We ran GGA-PBEsol on TaAlPb2O6 (Fm-3m, no. 225) (remark: without LO-TO splitting) and found that its maximum zone-center phonon frequency (no LO-TO splitting) is 829 cm⁻¹.
We ran r2SCAN meta-GGA on SrCa5O6 (C2/m) (-1% biaxial strain in the (001) plane) and found that its calculated Eg^dir is 4.330 eV.
We ran HSE06+D3(BJ) on Ti3Se2S4 (C2/m) and found that its isotropic shear modulus μ (Hill approximation) is 39.01 GPa, its E_VRH is 92.35 GPa, its max. Γ phonon freq. (computed cell) is 397.6 cm⁻¹, its ΔE_mix vs. P-3m1 TiSe2 and P-3m1 TiS2 is 3.596 meV/atom and its VRH Poisson's ratio is 0.184.
When AlGaMgSeS2Te (P1, no. 1) ((001) in-plane biaxial strain of -0.8%) is calculated with DFT-LDA, the V/N is 24.1 Å^3/atom.
When Ga2Sc6N (Fm-3m, no. 225) is calculated with GGA-PBEsol, the electrical resistivity at 300 K is 50.4 micro-ohm cm.
When β-Sn (I41/amd) (-1.2% uniaxial strain along [100]) is calculated with HSE12s, the lowest zone-center optical phonon frequency (negative if imaginary) is 49.25 cm⁻¹.
We ran HSE06 hybrid DFT on Zn2Nb (I4/mmm, no. 139) and found that its transverse elastic wave velocity in the polycrystal is 2.917 km/s and its elastic Debye temperature θD is 388.4 K.
We ran GGA-PBEsol on NbB3 (R-3m, no. 166) (in the MoB3 lattice) and found that its lowest zone-center optical phonon frequency (negative if imaginary) is 252.4 cm⁻¹.